Simulation summary

compound; space group; system; functional; remark; result; experimental value
CsTlF2; C2/m, monoclinic; (001)-oriented surface, slab thickness = 5.4 Å; HSE06; -; calculated min. direct gap 5.246 eV; -
WRh2Al; P4/mmm, tetragonal; -; r2SCAN; -; mean density of states in a window of roughly ±0.4 eV centred on EF 0.350 states/eV per atom; -
CsCl2; C2/m; (010) surface, 9.4 Å film; HSE06; -; E_vac − E_VBM 6.61 eV; -
TaTiPtAl3; P6_3mc, hexagonal; -; PET-OMat-S (machine-learned potential); -; incompressibility 153 GPa; -
YInAlN3; P2_1, monoclinic; neutral missing Al atom, supercell of 36 atoms; evGW0@r2SCAN; -; "calculated maximum bandgap in the neighbourhood of the Fermi energy 1.364 eV; calculated occupied-unoccupied gap 1.364 eV"; -
BaAg2Sn2; I4/mmm, tetragonal; substitutional Ca on the Ba site, site fraction 1/5; r2SCAN+SOC; -; mean density of states in a window of roughly ±0.4 eV centred on EF 0.360 states/eV per atom; -
RhAsTe; P2_13, cubic; (001)-oriented surface, slab thickness = 12.3 Å; HSE06; -; calculated min. direct gap 0.627 eV; -
Mn2Al; I4/mmm, tetragonal; (101)-oriented surface, slab thickness = 10.5 Å; LDA; doubtful; calculated band-gap energy 0.00 eV; -
Cs4Sn2Br3ClI4; C2/m, monoclinic; -; B1WC; doubtful: it includes the strain energy of another functional's geometry; ΔH_mix relative to Cs2SnCl2I2 (I4/mmm) and Cs2SnBr2I2 (I4/mmm) 0.627 meV per atom; -
V2MoAu; P4/nmm, tetragonal; (101)-oriented surface, slab thickness = 9.0 Å; r2SCAN; -; mean density of states in a window of roughly ±0.2 eV centred on EF 0.985 states/eV per atom; -
KBaCoH6; F-43m; neutral K vacancy, 36-atom cell; r2SCAN+rVV10; -; "cell spin magnetic moment 1 Bohr magnetons; largest single-site spin moment (m_max) 0.250 Bohr magnetons"; -
NbW3Se8; Imm2, orthorhombic; substitutional Fe on the W site (site 1 of 2), site fraction 1/6; HSE06; -; mean density of states in a window of roughly ±0.4 eV centred on EF 0.029 states/eV per atom; -
BaAu3Si; R3, rhombohedral; neutral missing Au atom, supercell of 35 atoms; r2SCAN; -; mean density of states in a window of roughly ±0.4 eV centred on EF 0.312 states/eV per atom; -
TiMnIrSn; F-43m, cubic; (110)-oriented surface, slab thickness = 6.5 Å; r2SCAN+rVV10; doubtful; total magnetic moment per atom 0.95 μB/atom; -
Ba2SnTiO6; Fm-3m, cubic; neutral missing O atom, 40-atom supercell, elemental reference states; PBEsol; -; E_f 4.09 eV; -
TiTaNb6; Amm2, orthorhombic; substitutional Zr on the Nb site (site 2 of 4), site fraction 1/24; r2SCAN; -; "cell length a 4.632 Å; lattice constant b 6.643 Å; cell parameter along the c axis 9.377 Å; average distance from the dopant site to its 8 nearest neighbors 2.925 Å; ΔV/V (per-atom volumes) 0.746 %"; -
Ni3Pt5Si4; I-42m, tetragonal; -; r2SCAN; -; incompressibility 211 GPa; -
CsO4Br; I4_1/amd, tetragonal; (001)-oriented surface, slab thickness = 14.8 Å; r2SCAN+D3(BJ); -; conduction band minimum below the vacuum level 3.33 eV; -
Ba2As; Fm-3m, cubic; (110)-oriented surface, slab thickness = 13.6 Å; HSE06; -; mean density of states in a window of roughly ±0.2 eV centred on EF 0.588 states/eV per atom; -
Sr2Ni4Mg3Zn3; Cmmm, orthorhombic; -; BLYP; doubtful: the cell and its end members may not have kept one structure; ΔH_mix relative to SrNi2Zn3 (P6/mmm) and SrNi2Mg3 (P6/mmm) -4.158 meV per atom; -
MgCoPd6; P4/mmm, tetragonal; substitutional Cd on the Pd site (next to 4 Mg and 8 Pd), site fraction 1/24; PBEsol; -; "mean density of states in a window of roughly ±0.4 eV centred on EF 1.053 states/eV per atom; spin polarisation of the electronic states near the Fermi level -36.10 %; cell spin magnetic moment 12.54 Bohr magnetons; largest single-site spin moment (m_max) 2.089 Bohr magnetons"; -
Li2PtF6; P4_2/mnm, tetragonal; -; r2SCAN; -; calculated min. direct gap 3.117 eV; -
La4BiTe7; P-4m2; neutral Te vacancy (site 5 of 5), 24-atom cell; HISS; -; mean density of states in a window of roughly ±0.4 eV centred on EF 0.240 states/eV per atom; -
NaAg2TlSe2; P-3m1, trigonal; (11-20)-oriented surface, slab thickness = 11.1 Å; HSE06; -; E_vac − E_VBM 4.97 eV; -
MgSnSi2O6; -; neutral Mg antisite on the Si site in a sheet, supercell of 30 atoms; revTPSS; -; "cell spin magnetic moment 2 Bohr magnetons; largest single-site spin moment (m_max) 0.224 Bohr magnetons"; -
Ni2AuCu; P4mm; (110) surface, 7.7 Å film; optB86b-vdW; -; E_vac − EF 5.19 eV; -
Ir2MnTe6; C2/m, monoclinic; -; PET-OMat-S (machine-learned potential); -; "isotropic shear modulus μ (Hill approximation) 44.29 GPa; polycrystalline Young's modulus (Hill) 113.6 GPa; Voigt-Reuss-Hill Poisson ratio ν_VRH 0.283; vL (polycrystal) 3.955 km s⁻¹; vt (polycrystal) 2.176 km s⁻¹; θD from elastic constants 251.2 K"; -
epsilon-TiO; -; substitutional Ce on the Ti site (6-fold site), x_Ce = 11.1%; optB88-vdW; doubtful: the average over energy may be far from the value at the Fermi level itself, and can even change the other way; mean density of states in a window of roughly ±0.4 eV centred on EF 0.305 states/eV per atom; -
Ca3MgIn4; P4/mmm, tetragonal; (110)-oriented surface, slab thickness = 5.3 Å; HSEsol; doubtful: the cells may differ in a second way, such as a distortion that only some of them made, so their differences needn't come from the stated change; mean density of states in a window of roughly ±0.2 eV centred on EF 0.403 states/eV per atom; -
TiRh2; Cmmm, orthorhombic; (010)-oriented surface, slab thickness = 11.8 Å; HISS+SOC; doubtful: it includes the strain energy of another functional's geometry; γ_surf 2.74 J/m^2; -
Sr2Zn4Ga3Ge; C222, orthorhombic; neutral Ga antisite on the Zn site (site 3 of 3), supercell of 30 atoms; r2SCAN; -; "average outward breathing displacement of the defect's nearest neighbours 0.032 Å; largest displacement of a host atom 0.042 Å"; -
CaO; -; substitutional Ge on the O site, x_Ge = 12.5%; TM; doubtful; calculated maximum bandgap in the neighbourhood of the Fermi energy 0.720 eV; undoped CaO (Fm-3m): band gap 6.9 eV (direct, from optical data)